{"formula": "In3Ga4P6As", "sg": "R3m, rhombohedral", "case": "+1.5% biaxial strain in the (0001) plane", "xc": "r2SCAN+D3(BJ)", "computed smallest valence-to-conduction band gap at the same k-point [eV]": 1.017}
{"formula": "AgMg2GaO4", "sg": "I-42m, tetragonal", "case": "+3.38% shear strain between [001] and [100]", "xc": "r2SCAN+rVV10", "computed smallest valence-to-conduction band gap at the same k-point [eV]": 1.752}
{"formula": "PbMg4S3Se2", "sg": "C2/m, monoclinic", "xc": "DFT-PBEsol", "computed smallest valence-to-conduction band gap at the same k-point [eV]": 2.237}
{"formula": "NaAlO2", "sg": "I-42d, tetragonal", "xc": "AK13", "computed smallest valence-to-conduction band gap at the same k-point [eV]": 7.206}
{"formula": "Li3PTeSe3", "sg": "Cm, monoclinic", "case": "+0.75% biaxial strain in the (100) plane", "xc": "DFT-HSE06", "computed smallest valence-to-conduction band gap at the same k-point [eV]": 2.592}
{"formula": "Ga2B2AsSb3", "sg": "R3m, rhombohedral", "xc": "DFT-HSE06", "computed smallest valence-to-conduction band gap at the same k-point [eV]": 0.475}
{"formula": "KTl2NbSe4", "sg": "I-42m, tetragonal", "xc": "DFT-HSE06", "computed smallest valence-to-conduction band gap at the same k-point [eV]": 2.680}
{"formula": "orthorhombic LaLuO3", "case": "-2% uniaxial strain along [100]", "xc": "DFT-HSE06", "computed smallest valence-to-conduction band gap at the same k-point [eV]": 6.320, "expt.": "unstrained LaLuO3 (perovskite, Pnma): optical gap = 5.6 eV"}